Calculated properties

Crystal & Space group & System & Functional & Remark & Result & lab value \\
\hline
intermetallic V$_2$MoZn & #71 & - & DFT-LDA & - & near-Fermi-level density of states (DOS, window half-width ≈ 0.4 eV) 0.971 states/eV per atom & - \\
barium lutetium oxide (Ba$_2$Lu$_2$O$_5$) & #123 & biaxially strained by -3% in the (001) plane & r²SCAN+D4 & - & strain energy E$_s$ 24.15 meV per atom; ⟨σ$_∥$⟩ (tension positive) -7.599 GPa & - \\
Ag$_2$In$_2$Zr$_2$TeSe$_5$ & #6 & - & DFT-LDA & doubtful: it includes the strain energy of another functional's geometry & ΔE$_f$ -0.66 eV per atom & - \\
PbSi$_7$C$_8$ & #216 & - & r2SCAN meta-GGA & - & minimum optical phonon frequency ω$_{min}$ at the Γ point (imaginary modes negative) 137.3 cm-1; isotropic average of the lattice thermal conductivity tensor at room temperature 117.7 W m-1 K-1; isotropic average of the lattice thermal conductivity tensor at room temperature in the absence of isotopic disorder 126.6 W m-1 K-1 & - \\
Ag$_2$RbPS$_4$ & #121 & - & HSE06 hybrid DFT & - & calculated bandgap energy 2.32 eV & - \\
GaN & R3m & at 7.5 GPa & r2SCAN meta-GGA & - & ε(0) 9.4 & GaN (wurtzite, P63mc) at ambient pressure: static permittivity = 8.9 (298 K) \\
intermetallic CaNiLiGa & #160 & - & GGA-PBEsol & doubtful & average Fermi velocity 4.436 10⁵ m/s & - \\
GeSbSe$_3$ & #148 & ε_[1$\bar{1}$00] = +1%, uniaxial & sX-LDA & - & calculated bandgap energy 0.35 eV & - \\